| Crystal | Space group | Functional | Result |
|---|---|---|---|
| tetragonal K2BiUO6 | P4/m | DFT (r2SCAN) | mh* (ab plane) 1.9 m_e; effective hole mass along the crystallographic c axis 18 m_e |
| CsMn2SnCl8 | P-3 | r2SCAN+U+rVV10 | mh* (ab plane) 18 m_e; effective hole mass along the crystallographic c axis 9.3 m_e |
| InSb3S6 | P21/m | r2SCAN+rVV10 | effective hole mass parallel to b 0.82 m_e; effective mass of holes at 4° to the a-axis 1.0 m_e; valence-band hole effective mass at an angle of 4° to the reciprocal axis c* 4.8 m_e |
| orthorhombic CoFeF5 | Immm | r2SCAN+U | effective hole mass along the crystallographic c axis 14 m_e |
| monoclinic Ho4N2S3 | C2/m | DFT (r2SCAN) | valence-band hole effective mass at an angle of 9° to the reciprocal axis c* 0.33 m_e; effective hole mass parallel to b 1.2 m_e; effective mass of holes at 9° to the a-axis 3.6 m_e |
| BaYAuSeS2 | Cmcm | r2SCAN+rVV10 | hole effective mass along the a axis 0.56 m_e; effective hole mass along the crystallographic c axis 0.88 m_e; effective hole mass parallel to b 7.5 m_e |
| rhombohedral Rb5AuSb2 | R-3m | r2SCAN+rVV10 | mh* (ab plane) 1.5 m_e; effective hole mass along the crystallographic c axis 2.4 m_e |
| NaMgAlH6 | P42nm | DFT (r2SCAN) | mh* (ab plane) 1.5 m_e; effective hole mass along the crystallographic c axis 27 m_e |
| monoclinic Sr4CeHfO8 | P2/m | DFT (r2SCAN) | hole effective mass along a direction 2° from [10−1] 2.0 m_e; hole effective mass along a direction 27° from [101] 7.5 m_e; effective hole mass parallel to b 12 m_e |
| tetragonal Mg2AuGaSe4 | I-42m | r2SCAN+rVV10 | mh* (ab plane) 1.9 m_e; effective hole mass along the crystallographic c axis 3.5 m_e |
| monoclinic Cs2BaNpSe4 | P2/m | r2SCAN+rVV10 | hole effective mass along the a axis 0.85 m_e; effective hole mass parallel to b 1.6 m_e; hole effective mass perpendicular to the ab plane 2.7 m_e |
| monoclinic K2SmBiSe4 | P2/m | r2SCAN+rVV10 | hole effective mass along the a axis 0.47 m_e; effective hole mass parallel to b 2.3 m_e; hole effective mass perpendicular to the ab plane 14 m_e |